Calculated properties

[LDA] Ru2Co3Si10 (I4/mmm): electronic DOS in a window of about ±0.4 eV centered on the Fermi energy = 0.402 states/eV per atom
[optB88-vdW] Mo2 Se3 Te5 W2 (Pm, monoclinic), +0.5% uniaxial strain along [010]: electronic DOS in a window of about ±0.4 eV centered on the Fermi energy = 0.336 states/eV per atom
[PBE] IrCuAl2 (Cmmm): electronic DOS in a window of about ±0.4 eV centered on the Fermi energy = 0.387 states/eV per atom
[LDA] Co12 Ta1 Ti3 (R-3m, rhombohedral): electronic DOS in a window of about ±0.4 eV centered on the Fermi energy = 1.185 states/eV per atom
[GFN1-xTB (tight binding)] Nb2W2SSe7 (P3m1), at 2 GPa: electronic DOS in a window of about ±0.4 eV centered on the Fermi energy = 0.568 states/eV per atom
[r²SCAN+rVV10] B3 In3 N5 P1 (P3m1, trigonal): electronic DOS in a window of about ±0.4 eV centered on the Fermi energy = 0.161 states/eV per atom
[PBE+D3(BJ)] Nb1 S3 Te1 W1 (Pm, monoclinic), -0.5% biaxial strain in the (001) plane (remark: doubtful): electronic DOS in a window of about ±0.4 eV centered on the Fermi energy = 0.514 states/eV per atom
[r2SCAN] Ge1 Ni1 Pd1 Si1 (Pm, monoclinic), -2% uniaxial strain along [100]: electronic DOS in a window of about ±0.4 eV centered on the Fermi energy = 0.276 states/eV per atom, E_strain = 2.794 meV atom⁻¹, uniaxial stress (tension positive) = -3.160 GPa
[LAK] Ir3 Li4 O8 Ta1 (R-3m, rhombohedral): electronic DOS in a window of about ±0.4 eV centered on the Fermi energy = 0.215 states/eV per atom, spin polarisation in the vicinity of the Fermi level = 95.84 %, maximum atom-resolved spin moment = 0.545 μB
[rev-vdW-DF2] In6 N1 Sb5 (P31m, trigonal): electronic DOS in a window of about ±0.4 eV centered on the Fermi energy = 0.107 states/eV per atom
[PBEsol] Al1 C1 Ta1 Zr1 (P3m1, trigonal): electronic DOS in a window of about ±0.4 eV centered on the Fermi energy = 0.362 states/eV per atom
[rSCAN] Mo2 S5 Se3 Ta2 (Pm, monoclinic) (remark: doubtful): electronic DOS in a window of about ±0.4 eV centered on the Fermi energy = 0.435 states/eV per atom
[r2SCAN] Mo1 S6 V2 (P4_2/mnm, tetragonal), at 15 GPa: electronic DOS in a window of about ±0.4 eV centered on the Fermi energy = 0.592 states/eV per atom
[LDA] Al1 B2 Sb3 (P-6m2, hexagonal): electronic DOS in a window of about ±0.4 eV centered on the Fermi energy = 0.320 states/eV per atom
[PW91] As2 In6 P1 Sb3 (Cm, monoclinic): electronic DOS in a window of about ±0.4 eV centered on the Fermi energy = 0.431 states/eV per atom
[PBEsol] N5 V3 (Cmcm, orthorhombic): electronic DOS in a window of about ±0.4 eV centered on the Fermi energy = 0.125 states/eV per atom
[PBEsol] Cr3 Cu1 N1 (P-4m2, tetragonal), on the lattice of Cr3AgN: electronic DOS in a window of about ±0.4 eV centered on the Fermi energy = 0.883 states/eV per atom, maximum atom-resolved spin moment = 2.241 μB
[GFN1-xTB (tight binding)] Mo1 Nb2 S8 W1 (P3m1, trigonal), +1% biaxial strain in the (0001) plane (remark: doubtful: it relaxed to a cell whose proportions differ from the given one's by over 8%): electronic DOS in a window of about ±0.4 eV centered on the Fermi energy = 0.481 states/eV per atom, E_strain = 2.041 meV atom⁻¹, average in-plane normal stress (+ tensile, − compressive) = 1.714 GPa
[LAK] C2 Nb1 Si1 (P3m1, trigonal): electronic DOS in a window of about ±0.4 eV centered on the Fermi energy = 0.310 states/eV per atom
[LDA] Pb3 Y5 (P6_3/mcm, hexagonal), +2% biaxial strain in the (10-10) plane: electronic DOS in a window of about ±0.4 eV centered on the Fermi energy = 0.697 states/eV per atom
[PBE] W2MoSe9 (Cmmm): electronic DOS in a window of about ±0.4 eV centered on the Fermi energy = 0.773 states/eV per atom
[r2SCAN] Al1 C4 Si1 Ti6 (P-6m2, hexagonal), +2% biaxial strain in the (0001) plane (remark: doubtful: the average over energy may be far from the value at the Fermi level itself, and can even change the other way): electronic DOS in a window of about ±0.4 eV centered on the Fermi energy = 0.298 states/eV per atom
[PBE+D3(BJ)] Pt4 S1 Se4 Te3 (Cm, monoclinic), +3.6% biaxial strain in the (001) plane: electronic DOS in a window of about ±0.4 eV centered on the Fermi energy = 0.323 states/eV per atom, E_strain = 21.42 meV atom⁻¹, average in-plane normal stress (+ tensile, − compressive) = 4.175 GPa
[PBEsol] Mn1 Ni1 (Amm2, orthorhombic) (remark: doubtful: the average over energy may be far from the value at the Fermi level itself, and can even change the other way): electronic DOS in a window of about ±0.4 eV centered on the Fermi energy = 1.270 states/eV per atom
[r2SCAN] Al6 Co1 Rh5 (Cmmm, orthorhombic) (remark: doubtful): electronic DOS in a window of about ±0.4 eV centered on the Fermi energy = 0.293 states/eV per atom
[LDA] Au1 Cu3 Sn4 (C2, monoclinic): electronic DOS in a window of about ±0.4 eV centered on the Fermi energy = 0.318 states/eV per atom
[r2SCAN] Ti3B2Si (P63/mmc), +1.6% biaxial strain in the (0001) plane: electronic DOS in a window of about ±0.4 eV centered on the Fermi energy = 0.556 states/eV per atom
[SCAN] Hf1 Mo2 N3 (P-6m2, hexagonal): electronic DOS in a window of about ±0.4 eV centered on the Fermi energy = 0.396 states/eV per atom
[PBEsol] PtAu (Fd-3m): electronic DOS in a window of about ±0.4 eV centered on the Fermi energy = 0.636 states/eV per atom
[PW91] Sn3 Ti5 (P6_3/mcm, hexagonal), -2.4% biaxial strain in the (0001) plane: electronic DOS in a window of about ±0.4 eV centered on the Fermi energy = 0.963 states/eV per atom
[PBEsol] Hf1 Nb2 O8 Zr1 (Pmm2, orthorhombic), +1% biaxial strain in the (001) plane, other dimensions held (remark: doubtful: the average over energy may be far from the value at the Fermi level itself, and can even change the other way): electronic DOS in a window of about ±0.4 eV centered on the Fermi energy = 0.488 states/eV per atom
[PBEsol] Hf2CrN3 (C2/m), Immm order: electronic DOS in a window of about ±0.4 eV centered on the Fermi energy = 0.327 states/eV per atom, spin polarisation in the vicinity of the Fermi level = -15.23 %, maximum atom-resolved spin moment = 2.272 μB, ΔE relative to the C2/c configuration = -17.67 meV atom⁻¹